DFT results

Calculations on C<sub>2</sub>SiZr (space group #186) (under biaxial strain of -1.2% in the (0001) plane) with PET-OMAD-S+D3(BJ) (machine-learned potential) yield a strain energy per atom of 3.171 meV/atom and a mean in-plane stress (negative in compression) of -3.351 GPa.
Calculations on HfSe<sub>4</sub>V (space group #65) (+3% uniaxial strain parallel to [100]) with DFT (PBEsol) yield a cell length a of 8.907 Å, a cell length b of 8.824 Å, a lattice parameter c of 3.501 Å, a theoretical density of 6.581 g/cm³, a mean nearest-neighbour distance of 2.498 Å and a min. Hf–1NN distance of 2.568 Å.
With PBE+U, we obtain for AgAuF<sub>6</sub>Ni<sub>2</sub> (space group #63) a cell length a of 7.911 Å, a cell length b of 8.093 Å and a lattice parameter c of 7.942 Å.
Calculations on GeO<sub>3</sub>Sn (space group #12) (under biaxial strain of +0.75% in the (001) plane) with PBE0@PBE yield a calculated energy band gap of 1.96 eV.
Calculations on Au<sub>2</sub>MnSn (space group #225) with SevenNet-0 (machine-learned potential) yield a lowest Γ-point phonon frequency excluding acoustic modes (imaginary reported as negative) of 63.12 cm⁻¹.
With DFT-LDA, we obtain for Pt2HgCoO4 (space group P2/m) (remark: doubtful) a N(E) within ~0.2 eV of E<sub>F</sub> of 0.605 states/eV per atom.
Calculations on K<sub>5</sub>LiSe<sub>3</sub> (space group #189) with DFT (PBE) (remark: doubtful) yield a hole effective mass (harmonic mean over directions) of 2.649 m_0.
Calculations on CdO<sub>2</sub>Sn (space group #107) with PBE+D3(BJ) yield a lowest Γ-point phonon frequency excluding acoustic modes (imaginary reported as negative) of 116.6 cm⁻¹.
Calculations on GeF2 (space group Pnma) with PET-OMAD-S (machine-learned potential) (remark: without LO-TO splitting) yield a maximum zone-center phonon frequency (no LO-TO splitting) of 499 cm⁻¹.
Calculations on S<sub>5</sub>SbTa (space group #63) with DFT (PBE) yield a N(E) within ~0.4 eV of E<sub>F</sub> of 0.622 states/eV per atom.
With SevenNet-0 (machine-learned potential), we obtain for As<sub>3</sub>Mn<sub>2</sub>Sr<sub>2</sub>Zn (space group #107) (remark: not the ground state; without LO-TO splitting) a maximum zone-center phonon frequency (no LO-TO splitting) of 261 cm⁻¹.
Calculations on AsIn<sub>2</sub>P (space group #115) (+1.5% uniaxial strain parallel to [001]) with GFN1-xTB (tight binding) yield a strain energy per atom of 0.763 meV/atom and a tension-positive uniaxial stress of 0.571 GPa.
With r2SCAN meta-GGA, we obtain for NiRuSi<sub>2</sub> (space group #4) (remark: doubtful: it includes the strain energy of another functional's geometry) a ΔH<sub>f</sub> of -0.58 eV/atom.
With DFT (PBE), we obtain for O<sub>3</sub>PdSr<sub>2</sub> (space group #71) (remark: without LO-TO splitting) a maximum zone-center phonon frequency (no LO-TO splitting) of 595 cm⁻¹.
Calculations on WZ gallium arsenide (under biaxial strain of -2.4% in the (0001) plane) with DFT-LDA yield a lowest Γ-point phonon frequency excluding acoustic modes (imaginary reported as negative) of 52.84 cm⁻¹.
Calculations on CSSc<sub>2</sub> (space group #160) with DFT (PBEsol) yield a hole effective mass (harmonic mean over directions) of 1.056 m_0.
Calculations on HfSSe (space group P3m1) (+4.5% uniaxial strain along [0001], other dimensions held) with PBE0@PBE yield a calculated smallest direct gap of 3.203 eV.
Calculations on a two-dimensional crystal of PtSeTe (both in-plane lattice constants changed by +1%) with PBE+D3(BJ) yield a mean nearest-neighbour distance of 2.618 Å, a thickness between the outermost atoms of 12.58 Å, a min. Pt–1NN distance of 2.599 Å and a longest center-to-vertex distance in the Pt coordination polyhedron of 2.655 Å.
With HSE06@PBE, we obtain for GeO<sub>8</sub>Si<sub>2</sub>Sn (space group #6) a calculated energy band gap of 4.30 eV.
Calculations on In<sub>2</sub>NPSr<sub>4</sub> (space group #38) with r2SCAN meta-GGA yield a cell length a of 5.506 Å, a cell length b of 3.914 Å, a lattice parameter c of 22.37 Å, a theoretical density of 4.306 g/cm³ and a mean nearest-neighbour distance of 2.837 Å.
With DFT-LDA, we obtain for AgCu2Sn (space group R-3m) (at 4.5 GPa) an average volume per atom of 14.6 Å3/atom.
Calculations on FeNi<sub>2</sub>Pt (space group #25) (+1.5% uniaxial strain parallel to [100]) with DFT (PBEsol) yield a cell length a of 3.737 Å, a cell length b of 3.671 Å, a lattice parameter c of 10.52 Å, a theoretical density of 12.71 g/cm³, a mean nearest-neighbour distance of 2.509 Å and a min. Fe–1NN distance of 2.438 Å.
Calculations on L11 CuNi (space group #166) (+1.5% uniaxial strain parallel to [0001]) with MEAM (force field) yield an average volume per atom of 11.4 Å3/atom.
With DFT (PBE), we obtain for BaF<sub>2</sub>HfO<sub>2</sub> (space group #160) a ΔH<sub>f</sub> of -3.41 eV/atom.
Calculations on Au<sub>2</sub>O<sub>4</sub>PbSn (space group #164) with DFT (PBE) yield a N(E) within ~0.2 eV of E<sub>F</sub> of 0.365 states/eV per atom.
With DFT (PBE), we obtain for Ga<sub>2</sub>In<sub>2</sub>SeTe<sub>3</sub> (space group #42) an average volume per atom of 30.3 Å3/atom.
In experiments on GaInO3 (β-Ga2O3 type, C2/m), the band gap is 3.3 eV (approximate). With HSE06@PBE, we obtain for GaInO<sub>3</sub> (space group #161) a calculated energy band gap of 3.31 eV.
Calculations on Al<sub>3</sub>GaN<sub>4</sub> (space group #156) (under biaxial strain of -1% in the (0001) plane) with PET-MAD-S 1.6 (machine-learned potential) yield an average volume per atom of 10.5 Å3/atom.
Calculations on HgMnS<sub>2</sub> (space group #156) (in the HgZnS<sub>2</sub> lattice) with r2SCAN meta-GGA yield a magnetization M of 1.25 μB per atom.
Calculations on C<sub>4</sub>Si<sub>3</sub>Sn (space group #215) (-1.6% uniaxial strain parallel to [111]) with MACE-MPA-0 (machine-learned potential) yield an average volume per atom of 11.6 Å3/atom.
Calculations on Al<sub>2</sub>Ru (space group #139) (under an applied pressure of 20 GPa) with DFT (PBEsol) (remark: without LO-TO splitting) yield a maximum zone-center phonon frequency (no LO-TO splitting) of 505 cm⁻¹.
Calculations on AsB<sub>4</sub>N<sub>3</sub> (space group #8) with PET-OMat-S (machine-learned potential) yield an average volume per atom of 7.7 Å3/atom.